With rev-vdW-DF2, we obtain for AlH3(N(CH3)3) adsorbed on Al/Sc-terminated Al3Sc(111) precovered with 5.2 I per nm² (1.16 nm² cell) (remark: the layer rearranges into a higher form than its reference, and a lower one may exist) a minimum bond length from adsorbed-species aluminum to surface scandium of 2.73 Å, a minimum Al-Al bond length between adsorbate and surface of 3.08 Å, a minimum bond length from adsorbed-species hydrogen to surface scandium of 2.01 Å, a d(Al–N) in the adsorbate of 2.06 Å, a longest C–N bond in the adsorbed species of 1.49 Å and a longest Al–H bond in the adsorbed species of 1.74 Å.